Calculated properties

Compound, Symmetry, System, Theory, Result
Cu1 Ir1 Nb1 Ni4 Te2, C2/m, -, DFT-r2SCAN, shear modulus G 60 GPa; modulus of elasticity in tension 154 GPa
Hf8Ga3Ge11BiTe, Amm2, -, DFT-r2SCAN, compression modulus 111 GPa
Mg3 Te4 Tl2, P-3m1, -, r²SCAN+rVV10, net magnetization 0.00 μB/atom
Mg12 Ni23 O36 V1, Cm, -, r²SCAN+U, ferromagnetic stabilization energy relative to the lowest competing magnetic order -72 meV per magnetic atom
As2 Pd8 Sc2 Si3, Cmce, -, DFT-r2SCAN, compression modulus 148 GPa
As1 Na2 Sb1 Te4, P2/m, -, r²SCAN+rVV10, heat of formation -0.46 eV/atom
La2Ti3O9, C2/m, -, DFT-HSE06, calculated energy band gap 3.58 eV
Ga3 Li1 Te5, P2_13, -, DFT-HSE06, calculated E_g (direct) 1.89 eV
Lu3 O24 Si1 V7 W1, P1, -, DFT-HSE06, heat of formation -2.75 eV/atom
N2 Na1 Nb1, R-3m, -, DFT-HSE06, cell volume per atom 11.8 Å^3/atom
C1 N2 Sr1 Zr2, P-3m1, (01-12) surface, DFT-r2SCAN, γ_surf 1.03 J m-2
PdHf15O32, P1, -, DFT-r2SCAN, calculated energy band gap 2.15 eV